Within GGA-PBE, a two-dimensional structure of ordered InTe0.5Se0.5 (+2.25% biaxial strain in its plane) is found to have a lowest zone-center optical phonon frequency (negative if imaginary) of 33.26 cm⁻¹. lithium calcium silicate (Li2CaSiO4) (I-42m) was studied in GW (G0W0 from PBE), where its calculated direct band gap equals 8.367 eV. HfVO4 (P2_1) (+3% biaxial strain in the (010) plane) was studied in r²SCAN, where its maximum local spin moment equals 1.024 μ_B. cubic cadmium fluoride (-4.5% uniaxial strain along [110]) was studied in GGA-PBEsol, where its static dielectric constant equals 8.1. As measured, unstrained CdF2 (fluorite, Fm-3m) has a static permittivity of 8.33 (298 K). Within LDA, ordered Cd0.5Hg0.5Te (P3m1) (at 4 GPa) is found to have a lattice constant a of 4.435 Å, a c lattice constant of 7.291 Å, a volumetric mass density of 7.595 g/cc, an average nearest-neighbour interatomic distance of 2.720 Å, a shortest center-to-vertex distance in the Hg coordination polyhedron of 2.727 Å and a longest center-to-vertex distance in the Hg coordination polyhedron of 2.730 Å. Within HSE06@PBE, ordered KTa0.5Nb0.5O3 (Fm-3m) is found to have a calculated band gap Eg of 3.60 eV. Measurements on KTa0.5Nb0.5O3 (alloy) find a band gap of 3.6 eV. tin dioxide (SnO2) (C222_1) was studied in GGA-PBE (remark: doubtful), where its directionally averaged hole effective mass (harmonic mean) equals 5.694 m₀. Within GGA-PBE, ordered In0.5Al0.5P0.5Sb0.5 (P3m1) is found to have an E_form of -0.22 eV per atom. ordered CaTi0.5Zr0.5O3 (P4/mmm) was studied in GGA-PBEsol, where its calculated band gap Eg equals 2.43 eV. WNiAl10 (P312) was studied in GGA-PBEsol, where its volumetric mass density equals 4.742 g/cc, its average nearest-neighbour interatomic distance equals 2.727 Å, its lattice constant a equals 4.829 Å, its c lattice constant equals 8.883 Å and its average Ni-site bond length (12 nearest neighbors) equals 2.749 Å. Within GGA-PBEsol, cadmium telluride (CdTe) (at 1 GPa) is found to have a lattice constant a of 6.444 Å, a volumetric mass density of 5.957 g/cc, an average nearest-neighbour interatomic distance of 2.790 Å, a shortest center-to-vertex distance in the Te coordination polyhedron of 2.790 Å, a longest center-to-vertex distance in the Te coordination polyhedron of 2.790 Å and a volumetric strain of -2.233 %. Measurements on CdTe (zincblende, F-43m) at ambient pressure find a = 6.482 Å (298 K) and a density of 5.854 g/cm³. ordered In0.75Ga0.25Se0.625S0.375 (Pm) (-0.8% biaxial strain in the (001) plane) was studied in PBE+D3(BJ), where its longest center-to-vertex distance in the In coordination polyhedron equals 2.775 Å and its out-of-plane strain ε⊥ for the (001) orientation equals 0.508 %.